Computed values

orthorhombic In3Ga2P5 (Imm2) / HSEsol / computed smallest direct gap 1.601 eV / hole mass (harmonic mean over directions) 0.213 m_e
3C-silicon carbide, vanadium dopant on a silicon site, dopant: V, 3.7% / r2SCAN / lattice constant a 4.366 Å / mean distance from the doped site to its 4 nearest neighbours 1.961 Å / change in volume per atom 0.664 %
monoclinic AgBO2 (silver metaborate) (C2/c) / HSE06 / computed band gap 3.3 eV
InGaSTe, tin dopant on a gallium site (Sn(Ga)) in a sheet, on 1 of 9 sublattice sites / r2SCAN+rVV10 (remark: doubtful) / work function 5.6 eV